With r2SCAN meta-GGA, we obtain for the (010) surface of La2PtSn2 (C2/m) (9.3 Å film) a surface energy of 1.17 J/m2.

Calculations on an Ag2Au2AsF(010) slab (Fdd2, orthorhombic) (thickness t = 3.6 Å) with SevenNet-l3i5 (machine-learned potential) yield a surface energy of 0.43 J/m2.

With MACE-MPA-0 (machine-learned potential), we obtain for a cerium disilicide(110) slab (I4_1/amd, tetragonal) (thickness t = 10.0 Å) a surface energy of 1.04 J/m2.

With r2SCAN meta-GGA, we obtain for a TiCoSi4(11-20) slab (R-3m, rhombohedral) (thickness t = 3.6 Å) a surface energy of 1.64 J/m2.

Calculations on the (11-20) surface of GaB2P2Sb (P3m1) (9.0 Å film) with r2SCAN meta-GGA yield a surface energy of 0.81 J/m2.

With HSE06 hybrid DFT, we obtain for a K2TlBr3(001) slab (Immm, orthorhombic) (thickness t = 7.0 Å) a surface energy of 0.23 J/m2.

Calculations on a SnPtO4(010) slab (Cmmm, orthorhombic) (thickness t = 6.6 Å) with r2SCAN meta-GGA yield a surface energy of 1.20 J/m2.

With HSE06 hybrid DFT, we obtain for a Co3Pt4Ni2(100) slab (C2/m, monoclinic) (thickness t = 7.8 Å) (remark: doubtful: it includes the strain energy of another functional's geometry) a surface energy of 1.82 J/m2.

With DFT (PBEsol), we obtain for a W2RuPt(100) slab (I4/mmm, tetragonal) (thickness t = 7.8 Å) a surface energy of 3.56 J/m2.

With OFR2, we obtain for a Mg2Au2Ag3(001) slab (C2/m, monoclinic) (thickness t = 12.9 Å) (remark: doubtful: it includes the strain energy of another functional's geometry) a surface energy of 1.13 J/m2.

With DFT (PBEsol), we obtain for a Sc5In2Al(100) slab (I4/mmm, tetragonal) (thickness t = 4.5 Å) a surface energy of 1.14 J/m2.

Calculations on a Mg2Rh3In(110) slab (P4/mmm, tetragonal) (thickness t = 4.4 Å) with r2SCAN+SOC yield a surface energy of 1.60 J/m2.

Calculations on a Sr3IrN3(0001) slab (P6_3/m, hexagonal) (thickness t = 13.1 Å) with DFT (PBEsol) yield a surface energy of 0.69 J/m2.

Calculations on a Co4Pd(10-11) slab (R-3m, rhombohedral) (thickness t = 4.4 Å) with HSE06 hybrid DFT (remark: doubtful: it includes the strain energy of another functional's geometry) yield a surface energy of 1.62 J/m2.

With r2SCAN meta-GGA, we obtain for a Zr2CuGe4(001) slab (Cmcm, orthorhombic) (thickness t = 7.5 Å) a surface energy of 1.52 J/m2.

With DFT (PBEsol), we obtain for the (11-20) surface of EuPdP (P63/mmc) (8.2 Å film) a surface energy of 1.40 J/m2.